the reaction MoNF4* → MoF4* + N* on Mo/N-terminated β-Mo2N(001) | rev-vdW-DF2 | d(Mo–N) at the transition state for the bond being cleaved 2.69 Å | magnitude of the imaginary vibrational wavenumber at the saddle point, slab kept rigid 138 cm⁻¹ | net Bader charge of the adsorbate at the transition state -2.01 e | E_ZPE(TS) − E_ZPE(IS) -0.07 eV
one Ni atom on free-standing single-layer 1H-MoS2 with a lone substitutional Re on one Mo position | r²SCAN+rVV10 (remark: not checked against measurements) | barrier to cross the sheet from its landing position 2.95 eV
half-Heusler YAuPb, crystal structure from r2SCAN | PBEsol + Boltzmann transport with a constant mean free path (remark: not checked against measurements; its Fermi surface is small, so slight doping could change this greatly; it has a gap, or nearly one, in some functional, so may be no metal) | orbital MR (B ⊥ I, Bλ = 100 T nm, three-axis average) 8.4 % | orbital MR (B ⊥ I, Bλ = 1000 T nm, three-axis average) 220 % | orbital LMR at B × MFP = 100 T nm (mean of three axes) 4.2 % | orbital LMR at B × MFP = 1000 T nm (mean of three axes) 23 %
gas-phase electron-impact dissociative ionization POCl3 + e⁻ → O⁺ + PCl3 + 2e⁻ | PBE0-D3(BJ)//ωB97X-D3(BJ) (remark: not checked against measurements) | thermodynamic threshold energy at 0 K 18.98 eV
C2H6 adsorbate on a fluorinated α-Al2O3(0001) slab, 15.3 bridging F atoms/nm², not dissociated, surface concentration 0.73E14 cm-2 | r²SCAN+rVV10 (remark: not checked against measurements) | adsorption energy (negative if bound) -0.17 eV
NH2 adsorbed on Si(100)-(2×1), with one OH and one H on each dimer, and every OH on the same side of the row, coverage 0.85 per nm², intact | r²SCAN+rVV10 (remark: a self-trapped state could be lower; the gap nearly closes, so it's sensitive to the cell and method; at best metastable, as a reacted form is lower in r2SCAN+rVV10; a bond of the surface opens) | non-local van der Waals contribution to the adsorption energy -0.15 eV | ΔZPE_ads 0.19 eV | ω_max of the adsorbate (harmonic) 3622 cm⁻¹
β-Si3N4(0001) with F and NH coverages of 6.0 and 6.0 nm⁻², respectively, ligand transfer F* + Al(CH3)3 → CH3* + AlF(CH3)2, which hands CH3 to a top Si atom (originally bonded to 3 N and 1 F), surface unit cell of 1.50 nm² | ωB97M-V//r²SCAN+rVV10 (remark: not checked against measurements) | adsorption energy of the reactant in the initial state, negative when bound -0.74 eV | energy change of reaction, separated reactants to products after desorption -0.43 eV | ΔE from separated reactants to adsorbed products, prior to desorption -0.98 eV | desorption energy (E_des) of the gas-phase product 0.54 eV
ZnInGaO4 (indium gallium zinc oxide) (R3m), Ti replacing Zn (Ti_Zn), ordered structure, charge state +2, phonon-carrier scattering neglected, defect concentration 1×10²⁰ cm⁻³, directionally averaged | HSE06 (partly with r²SCAN force constants) + T-matrix and Boltzmann transport (remark: the same calculation in r2SCAN missed its lab check on dopants that give free carriers; the real, disordered material conducts heat much less well) | LTC at 300 K with the defect modelled solely by its mass difference ΔM 25.1 W m⁻¹ K⁻¹
a-In–Ga–Zn–O with cation ratio In:Ga:Zn = 3:1:2, O atom (bonded to 1 In and 2 Zn; 3.43 Å from the defect) at an O vacancy (charge 0; the missing O was bonded to 1 In, 1 Ga and 2 Zn; nearest metals In at 1.4 Å, Zn at 1.8 Å, Zn at 2.6 Å, Ga at 3.0 Å and Ga at 3.6 Å) | r2SCAN meta-GGA (remark: not checked against measurements; a learned potential made the glass; with the core hole its sign may differ) | initial-state O 1s binding energy relative to the average for oxygen in the defect-free film -0.35 eV | O 1s binding energy shift without final-state effects, relative to the same atom in the absence of the defect -0.18 eV
amorphous HfO2 with 6.7 OH/nm², HfCl4 adsorbed on a full inhibitor layer of 2,2,6,6-tetramethyl-3,5-heptanedione (enol) (bound by Hthd + OH* → C11H19O2* + H2O; 1.7 per nm²), less one molecule per cell,, cell footprint 1.19 nm², gas pressure set to 10 Pa | transition-state theory on HSE06-D3(BJ)//r²SCAN+rVV10 (remark: not checked against measurements; one patch of a glass that a learned potential made; with estimated vibrations) | log10 of the equilibrium site occupancy (fraction of sites) by the intact molecule at 250 °C, neglecting reactions 0.0
an N dangling bond (backed by two Si) with added H near the interface of SiO2 on Si3N4, 2.9 Å into the amorphous Si3N4 from interface 2 | HSE06 hybrid DFT (remark: one site in one model; shallow levels aren't counted; a lower structure may be missing) | lowest-formation-energy charge state across the whole amorphous Si3N4 band gap 0.00 e
pristine (101) face of TiO2 in the anatase structure, ordered monolayer of the thiol C18H38S (R-SH → RS* + H*, R = octadecyl, H* on a surface anion) | BEEF-vdW on rev-vdW-DF2 geometries (remark: not checked against measurements; a small difference, which magnifies errors; at one density or more, not every molecule is bonded to the surface; at one density or more, protons moved, so the layer isn't quite the equation's product) | differential reaction energy per molecule from 3.45 to 5.17 molecules/nm² (negative = favorable) -1.4 eV
anatase-phase TiO2 with 1 Pb substituted for Ti and 2 H inserted interstitially in a cell of 8 formula units, lowest-energy config. found, stress σ = 0, s.g. P2, ideal anatase axes a ≤ b | DFT-LDA (remark: the same calculation in r2SCAN+rVV10 missed its lab check) | soft-mode frequency along the a axis 282 cm⁻¹ | soft TO mode frequency for E ∥ b 282 cm⁻¹ | soft-mode frequency ω_s in the c direction 261 cm⁻¹ | Δε_soft/ε_ion along a 0.10 | ratio of the soft-mode dielectric strength to the ionic permittivity along b 0.10 | c-axis soft-mode contribution normalized to the c-axis ionic dielectric constant 0.17
Ru(0001) (clean surface), tetraisopropoxohafnium adsorbed on a full inhibitor layer of (dimethylamino)trimethylsilane (bound by SiMe3(NMe2) → SiC5H14N* + ½ H2; 1.9 per nm²), less one molecule per cell,, 1.57 nm² surface unit cell | optB88-vdW//r²SCAN+rVV10 (remark: not checked against measurements) | energy of molecular adsorption, with negative values meaning bound -1.96 eV
pair of neutral Mn and Sn atoms in vacuum, spin treatment: unrestricted, state: lowest found | scalar-relativistic r²SCAN | S² expectation value at an internuclear distance of 0.7 Å 0.77 | S² expectation value at an internuclear distance of 0.8 Å 0.88 | S² expectation value at an internuclear distance of 0.9 Å 1.30 | S² expectation value at an internuclear distance of 1 Å 8.76 | S² expectation value at an internuclear distance of 1.1 Å 1.99 | S² expectation value at an internuclear distance of 1.2 Å 3.91
wurtzite GaN containing 50 at.% scandium relative to total cations, (0001) growth plane, -3% biaxial strain, disorder represented by a single quasi-random Ga24Sc24N48 supercell | r²SCAN+rVV10 | average Born dynamical charge of Ga transverse to the c axis 2.72 e | Z*_33(Ga), mean, with axis 3 along c 2.83 e | average Born dynamical charge of Sc transverse to the c axis 3.08 e | Z*_33(Sc), mean, with axis 3 along c 3.20 e | average Born dynamical charge of N transverse to the c axis -2.90 e | Z*_33(N), mean, with axis 3 along c -3.01 e
CsCl-type MgRh (Pm-3m) | r²SCAN+SOC + Boltzmann transport (remark: the same calculation in r2SCAN missed its lab check) | electron mean free path λ at 295 K, from the ρλ product and the phonon-limited resistivity 17.7 nm | current-weighted average mean free path of electrons at 295 K 18.2 nm
formation of [Fe(C2H5N4)(OH)(H2O)4]³⁺ from [Fe(H2O)6]³⁺ and C2H4N4 in water with loss of H2O, ligand, in any protonation state: 3-amino-1,2,4-triazole | r²SCAN-D4/SMD//B3LYP-D4 with no outer waters (remark: the same calculation in ωB97M-V/SMD missed its lab check; the method's mean absolute error on like measurements is 8.8 log units) | log10 of the stability constant at 25 °C 7.4
bare Ir(111), F atom (bonded to Ir of the surface; one of 2 alike) of the adsorbed product of the step WF5* → WF4* + F* (earlier: WF6 dissociates at its bond to F), coverage 0.98 per nm² | r²SCAN ΔSCF on r²SCAN+rVV10 geometries (remark: its lab check passed, but had no case like this; the product may have lower forms) | BE(F 1s) relative to the Fermi edge with single-line experimental calibration 681.68 eV
clean (001)-oriented C54 TiSi2 surface, Hf atom (bonded to 3 N and 2 C, and to 2 Si of the surface) of intact adsorbed HfCp(NMe2)3, at a coverage of 0.64/nm² | PBEsol ΔSCF on r²SCAN+rVV10 geometries (remark: not checked against measurements; the thin slab distorts; the surface is metastable, as it has a lower form; partly dissociated, with a bond stretched by over 18%; less sure for a transition metal in a compound) | core-level Hf 4f7/2 binding-energy shift (relative to Hf bonded to 3 N and 5 C in gaseous HfCp(NMe2)3, after adding the adsorbate-free surface's work function) -0.97 eV
a single Ru adatom on Mo(110) with Pd in a quarter of its top layer | r²SCAN+rVV10 (remark: the added element's arrangement is assumed) | energy change on exchange with a top-layer atom -0.688 eV
Zr(NMe2)4 adsorbed on α-quartz SiO2(0001) with 9.7 geminal silanols per nm², not dissociated, surface concentration 0.70E14 cm-2 | r²SCAN+rVV10 (remark: this method missed its lab check; at best metastable, as a reacted form is lower in r2SCAN+rVV10) | adsorption energy (negative if bound) -0.81 eV
hydroxylated β-Ga2O3(010) with 5.8 terminal and 5.8 bridging OH/nm², reaction OH* + MeSO3H → O3SMe* + H2O (surface group's replacement), surface cell area 1.37 nm² | rev-vdW-DF2//r²SCAN+rVV10 (remark: not checked against measurements) | ΔE_ads before reaction (negative if bound) -0.93 eV | energy change on going from the separated reactants to the separated products -0.77 eV | energy of the adsorbed products relative to the separated reactants, before desorption -1.46 eV | E_des of the gaseous product 0.69 eV
reaction Ru(acac)3* → Ru(CH3C(O)CC(CH3)O)(acac)2* + H* on Al-terminated RuAl(100) precovered with 1.2 acac per nm², 1.61 nm² cell, acac: acetylacetonate | RPBE//rev-vdW-DF2 (remark: the barrier may be too high, as the path starts above the reactants' lowest state; any barrier to entering the layer is left out) | transition-state energy referenced to the vapour-phase reactant 2.34 eV